DFT results

Formula, Space group, Method, Result
Al3Co2Cu, P4/mmm, DFT-r2SCAN, theoretical density 6.162 g/cm³; average nearest-neighbor distance ⟨dNN⟩ 2.464 Å; unit-cell parameter a 2.824 Å; c-axis lattice parameter 8.863 Å; average Cu-site bond length (12 nearest neighbors) 2.644 Å
PbCd4S3Se2, Imm2, DFT-r2SCAN, theoretical density 5.286 g/cm³; average nearest-neighbor distance ⟨dNN⟩ 2.595 Å; unit-cell parameter a 4.277 Å; unit cell dimension b 21.86 Å; c-axis lattice parameter 6.123 Å; average Pb-site bond length (4 nearest neighbors) 2.848 Å